| crystal | symmetry | case | method | remark | result |
|---|---|---|---|---|---|
| tetragonal silver gallium disulfide | - | Na_Ga, 1 out of 10 | PBEsol | - | substitution energy 1.79 eV |
| B6P5As | Cm | neutral V_P (site 4 of 5), 24-atom cell, chemical potentials of the pure elements | r2SCAN+rVV10 | doubtful: it includes the strain energy of another functional's geometry | defect formation energy 4.89 eV |
| GaBiO4 | Cmmm | (010)-oriented surface, 10.1 Å thick film | MACE-MPA-0 (machine-learned potential) | - | surface energy 0.28 J/m² |
| TiV4Mo3 | P4/mmm | neutral Ti_V, supercell of 32 atoms | rMS-RPBEl | - | density of states within about 0.4 eV of the Fermi level 1.245 states/eV per atom |